First-principles data

1. rhombohedral indium monoselenide (No. 160): r²SCAN with independent particles and HSE06's gap, where absorption reaches 1 per μm photon energy at which the absorption coefficient reaches 1 μm⁻¹ 1.22 eV
2. triclinic Pb₃LaTiNb₃O₁₄ (No. 1): r²SCAN with independent particles and HSE06's gap, where absorption reaches 1 per μm (remark: by direct transitions alone, 0.22 eV above the indirect gap) photon energy at which the absorption coefficient reaches 1 μm⁻¹ 2.96 eV
3. triclinic MgGa(CN₂)₂(OH) (No. 1), gap: HSE06, wavelength: 589, thickness: 500: r²SCAN with independent particles and HSE06's gap, where absorption reaches 1 per μm (remark: by direct transitions alone, 0.41 eV above the indirect gap) photon energy at which the absorption coefficient reaches 1 μm⁻¹ 4.57 eV
4. monoclinic ZrNbO₃N (No. 14), gap: G0W0, wavelength: 589, thickness: 500: r²SCAN with independent particles and G0W0's gap, where absorption reaches 1 per μm (remark: by direct transitions alone, 0.06 eV above the indirect gap) photon energy at which the absorption coefficient reaches 1 μm⁻¹ 3.17 eV